DFT (LDA) gives the (110) surface of MnCrGe2 [Fm-3m] (8.2 Å film) a γ_surf of 1.23 J m-2.
DFT (PBE) predicts that the (001) surface plane of C49-titanium disilicide (7.2-Å-thick slab) has a γ_surf of 1.61 J m-2.
DFT (PBE) gives the (112̄0) surface plane of rhombohedral In₂PSb [R3m] (8.9-Å-thick slab) a γ_surf of 0.35 J m-2.
PET-MAD-S 1.6 (machine-learned potential) predicts that the (100) surface plane of monoclinic Na₄ZrCO₆ [C2] (14.0-Å-thick slab) has a γ_surf of 0.57 J m-2.
DFT (r2SCAN) predicts that the (010) surface plane of orthorhombic HfZr₂CN₂ [Immm] (9.2-Å-thick slab) (remark: doubtful: it includes the strain energy of another functional's geometry) has a γ_surf of 1.64 J m-2.
DFT (LDA) gives the (001) surface of FeSb2 [Pnnm] (7.8 Å film) (remark: doubtful) a γ_surf of 1.43 J m-2.
MEAM (force field) gives the (001) surface plane of fcc titanium (8.1-Å-thick slab) a γ_surf of 2.48 J m-2. When Ti (P63/mmc) is measured, the mean surface energy is 1.7 J/m².
revPBE predicts that the (110) surface plane of CsCl-type SiRu [Pm3̄m] (4.1-Å-thick slab) (remark: doubtful: it includes the strain energy of another functional's geometry) has a γ_surf of 1.62 J m-2.
DFT (PBEsol) predicts that the (100) surface plane of orthorhombic CoPtSi₂ [Pmn2₁] (8.6-Å-thick slab) has a γ_surf of 2.23 J m-2.
PBEsol+D3(BJ) predicts that the (10-10) surface of layered hexagonal AlN [P63/mmc] (14.3 Å film) (remark: doubtful: it includes the strain energy of another functional's geometry) has a γ_surf of 2.47 J m-2.
DFT (PBEsol) gives the (112̄0) surface plane of rhombohedral Zn₂STe [R3m] (4.0-Å-thick slab) a γ_surf of 0.24 J m-2.
EAM (force field) gives the (001) surface of B19 TiPt [Pmma] (19.3 Å film) a γ_surf of 1.60 J m-2.
DFT (PBEsol) predicts that the (101̄1) surface plane of rhombohedral NiCu₄ [R3̄m] (4.3-Å-thick slab) has a γ_surf of 2.03 J m-2.
SevenNet-0 (machine-learned potential) predicts that the (010) surface of LaCN2Cl [P21/m] (4.0 Å film) has a γ_surf of 0.31 J m-2.
PET-OMat-S (machine-learned potential) predicts that the (010) surface plane of monoclinic TaNbAl₆ [C2/m] (9.6-Å-thick slab) has a γ_surf of 1.92 J m-2.
DFT (LDA) gives the (001) surface plane of vaesite (nickel disulfide) (8.3-Å-thick slab) (remark: doubtful: it includes the strain energy of another functional's geometry) a γ_surf of 0.53 J m-2.
DFT (PBEsol) predicts that the (112̄0) surface plane of hexagonal WMoN₂ [P6̄m2] (4.3-Å-thick slab) has a γ_surf of 2.35 J m-2.
PET-MAD-S 1.6 (machine-learned potential) gives the (010) surface of beta-RuP4 [P-1] (13.2 Å film) a γ_surf of 1.59 J m-2.
MACE-MPA-0 (machine-learned potential) gives the (112̄0) surface plane of hexagonal Y₂SSe₂ [P6̄m2] (4.4-Å-thick slab) a γ_surf of 0.48 J m-2.
DFT (PBE) gives the (001) surface plane of alpha-molybdenum disilicide (15.7-Å-thick slab) (remark: doubtful: it includes the strain energy of another functional's geometry) a γ_surf of 2.33 J m-2.
DFT (PBE) predicts that the (010) surface plane of monoclinic In₃Ga₂As₅ [Cm] (4.2-Å-thick slab) has a γ_surf of 0.37 J m-2.
SevenNet-l3i5 (machine-learned potential) predicts that the (11-20) surface of GaAlN2 [P3m1] (9.4 Å film) has a γ_surf of 1.92 J m-2.
rigid-ion Morse (force field) gives the (100) surface plane of tetragonal ZrO₂ (zirconia) [P4₂/nmc] (8.9-Å-thick slab) (remark: doubtful: this method may have relaxed the cell to another structure than the given one) a γ_surf of 2.47 J m-2. In the lab, ZrO2 (tetragonal, P42/nmc) shows a mean surface energy of 0.9 J/m² (nanostructure, surface enthalpy, nanocrystalline samples, area from XRD crystallite size, oxide melt solution calorimetry).
DFT (PBEsol) predicts that the (001) surface plane of orthorhombic WCr₂Si₆ [C222] (19.2-Å-thick slab) (remark: doubtful) has a γ_surf of 2.10 J m-2.
PET-OMAD-S (machine-learned potential) predicts that the (100) surface plane of monoclinic Au₃CuSn₄ [C2/m] (5.5-Å-thick slab) has a γ_surf of 0.97 J m-2.
PET-OMAD-S (machine-learned potential) gives the (100) surface plane of monoclinic HfTiMo₂Si₄ [C2/m] (12.5-Å-thick slab) a γ_surf of 2.40 J m-2.
DFT (PBEsol) gives the (010) surface plane of monoclinic Rb₂CaHfSe₄ [C2/m] (6.1-Å-thick slab) a γ_surf of 0.54 J m-2.
DFT (r2SCAN) predicts that the (0001) surface of MoAlSi [P3212] (6.6 Å film) (remark: doubtful: it includes the strain energy of another functional's geometry) has a γ_surf of 2.21 J m-2.
DFT (PBE) predicts that the (110) surface plane of tetragonal SiO₂ (silica) [I4̄] (12.5-Å-thick slab) has a γ_surf of 1.59 J m-2. Measurements on SiO2 (phase not stated) find a mean surface energy of 0.287 J/m².
PET-OMAD-S (machine-learned potential) gives the (110) surface plane of orthorhombic SnS (tin monosulfide) [Pnma] (9.4-Å-thick slab) a γ_surf of 0.50 J m-2.
DFT (r2SCAN) predicts that the (001) surface of Fe [Fm-3m] (6.8 Å film) (remark: doubtful: it includes the strain energy of another functional's geometry) has a γ_surf of 3.65 J m-2. In experiments on Fe (phase not stated), the mean surface energy is 1.95 J/m² (crystal-vapour).
DFT (PBE) gives the (11-20) surface of NaNCO [R3m] (8.6 Å film) (remark: doubtful: it includes the strain energy of another functional's geometry) a γ_surf of 0.27 J m-2.